compound & space group & case & theory & remark & result \\
\hline
2H-WSe2 & P63/mmc & Cl on Se's site next to a vacancy of Se, 2H polytype, at the measured lattice, charge -1, atom: Cl with 3 W at 2.43 to 2.45 Å, part of the defect & r2SCAN ΔSCF & such values missed their lab check, which had only other elements & ΔE$_{B}$(Cl 2p) relative to Cl_Se (q = +1) -1.01 eV; initial-state component of the Cl 2p XPS chemical shift, referenced to chlorine substituting for selenium in the +1 charge state -0.99 eV; Cl 2p XPS shift due to final-state effects (referenced to chlorine substituting for selenium in the +1 charge state) -0.02 eV \\
alpha-Al2O3 & R-3c & Cl on O's site next to F on O's site, charge 0, atom: Cl with 4 Al at 2.18 to 2.34 Å, 9 O at 2.65 to 2.81 Å and 1 F at 2.67 Å, part of the defect & PBEsol ΔSCF on r2SCAN geometries & such values missed their lab check, which had only other elements & ΔE$_{B}$(Cl 2p) relative to Cl_O (q = +1) -0.56 eV \\
4H-SiC & P63mc & Cl on C's site next to interstitial H, 4H polytype, charge 0, on the C site with 4 Si at 1.88 to 1.90 Å, atom: Cl with 4 Si at 2.21 to 2.61 Å, part of the defect & PBEsol ΔSCF on r2SCAN geometries & such values missed their lab check, which had only other elements & ΔE$_{B}$(Cl 2p) relative to Cl_C (q = +3) -1.84 eV \\
Si (silicon) & - & bismuth–chlorine complex (Bi$_{\mathrm{Si}}$–Cl$_{\mathrm{i}}$), charge 0, atom: Cl with 1 Si at 2.09 Å and 1 Bi at 2.71 Å, part of the defect & r2SCAN ΔSCF & such values missed their lab check, which had only other elements; one k-point can split like atoms by about 0.3 eV & Cl 2p core-level shift with respect to the chlorine interstitial in the +1 charge state -1.48 eV; initial-state contribution to the Cl 2p core-level shift relative to interstitial Cl in charge state +1 -1.50 eV; Cl 2p XPS shift due to final-state effects (referenced to interstitial chlorine in the +1 charge state) 0.02 eV \\
Cu$_{2}$O (cuprous oxide) & Pn$\bar{3}$m & chlorine–vacancy complex (Cl$_{\mathrm{O}}$–Vac$_{\mathrm{O}}$), charge +1, atom: Cl with 4 Cu at 2.14 to 2.28 Å, part of the defect & HSE06 ΔSCF on r2SCAN geometries & such values missed their lab check, which had only other elements & ΔE$_{B}$(Cl 2p) relative to Cl_O (q = +1) -0.37 eV \\
AlN (aluminum nitride) & - & chlorine-on-nitrogen substitution, charge 0, atom: Cl with 4 Al at 2.12 to 2.36 Å and 3 N at 2.73 Å, part of the defect & PBEsol ΔSCF on r2SCAN geometries & such values missed their lab check, which had only other elements & ΔE$_{B}$(Cl 2p) relative to Cl_N (q = +2) -2.47 eV \\
molybdenite (molybdenum disulfide) & P6$_{3}$/mmc & chlorine–hydrogen complex (Cl$_{\mathrm{S}}$–H$_{\mathrm{i}}$), 2H polytype, at the measured lattice, charge 0, atom: Cl with 2 Mo at 2.53 Å and 6 S at 2.85 to 3.26 Å, part of the defect & r2SCAN ΔSCF & such values missed their lab check, which had only other elements & ΔE$_{B}$(Cl 2p) relative to Cl_S (q = +1) -1.89 eV; initial-state component of the Cl 2p XPS chemical shift, referenced to chlorine substituting for sulfur in the +1 charge state -1.80 eV; Cl 2p XPS shift due to final-state effects (referenced to chlorine substituting for sulfur in the +1 charge state) -0.09 eV \\
2H-tungsten disulfide & P6$_{3}$/mmc & chlorine–nitrogen complex (Cl$_{\mathrm{S}}$–N$_{\mathrm{S}}$), 2H polytype, at the measured lattice, charge 0, atom: Cl with 3 W at 2.52 Å, 1 N at 2.77 Å and 6 S at 3.16 to 3.17 Å, part of the defect & PBEsol ΔSCF on r2SCAN geometries & such values missed their lab check, which had only other elements & ΔE$_{B}$(Cl 2p) relative to Cl_S (q = +1) -0.99 eV \\